First-principles data

formula	space group	case	functional	remark	result
monoclinic GaBi3O6	P2_1/c	(001) surface, 16.2 Å thick film	LDA	-	computed energy gap 1.99 eV
orthorhombic Ni3CoB2	Fmm2	point defect Fe_Co, with 25% iron	r2SCAN	doubtful: two programs disagree under PBEsol	net spin magnetization integrated over the cell 7.459 μ_B
orthorhombic Ga3InAs2Sb2	Pmm2	-	r2SCAN	-	DOS near E_F (about ±0.4 eV) 0.031 states/eV per atom
orthorhombic chromium monoboride (CrB)	Cmcm	-	LDA	-	DOS near E_F (about ±0.2 eV) 0.666 states/eV per atom; mean Fermi velocity ⟨v_F⟩ 3.440 10⁵ m/s
tetragonal In3PtBa	I4mm	(100) surface, 9.5 Å thick film	v2-sregTM	-	WF 3.63 eV
tetragonal In4Rh5Mn	P4/mmm	(101) surface, 6.2 Å thick film	PBEsol	-	total magnetic moment per atom 0.45 μ_B/atom
rhombohedral Rh9La2Sr	R-3m	point defect V_La×, 36-atom cell, chemical potentials of the pure elements	HSE06	doubtful: it includes the strain energy of another functional's geometry	ΔE_f 4.70 eV
Ti2Ir6B	P4/mmm	neutral B vacancy, 36-atom cell, from the pure elements	r2SCAN	doubtful	ΔE_f -1.16 eV